| crystal | functional | remark | result |
|---|---|---|---|
| O-site vacancy in amorphous quaternary In–Ga–Zn–O, In:Ga:Zn = 2:1:2 | r²SCAN | a learned potential made the glass; not checked against measurements | standard deviation over samples of the long-range migration barrier from the deepest site, charge +2 0.13 eV |
| interstitial H in amorphous In-Si-Zn-O with an In:Si:Zn atomic ratio of 3:1:2 | HSE06 (relaxed in HSE06) | a learned potential made the glass; the activation energy is too high, to judge by measurements on In-Ga-Zn oxides | standard deviation over samples of the long-range migration barrier from the deepest site, charge +1 0.12 eV |
| hydrogen interstitial defect in a-Ga-Zn-O, Ga/Zn = 5/1 | HISS | a learned potential made the glass; the activation energy is too high, to judge by measurements | standard deviation over samples of the long-range migration barrier from the deepest site, charge +1 0.28 eV |